{"compound": "bare Si(100), with buckled dimers (p(2×2))", "system": "band of the symmetric Si-C stretch of CH3 bonded to Si (one mode per cell) at the reacting site after the step SiMe3Cl → SiMe3* + Cl*, 1.2 nm² cell", "method": "DFT-PBEsol", "remark": "not checked against measurements; the product may have lower forms", "per-cell infrared absorption intensity for light polarized normal to the surface [km/mol]": 2.6}
{"compound": "a-SiO2 terminated by OH at an areal density of 4.1 nm⁻²", "system": "band of the rock of CH3 bonded to Si (the highest in wavenumber of 3 such; 2 modes per cell) at the reacting site after the step O-H* + SiMe3(NMe2) → O-SiMe2(NMe2)* + CH4, simulation cell of 1.5 nm²", "method": "rev-vdW-DF2", "remark": "not checked against measurements; one small patch, and a learned potential made the glass; the product may have lower forms", "per-cell infrared absorption intensity for light polarized normal to the surface [km/mol]": 28}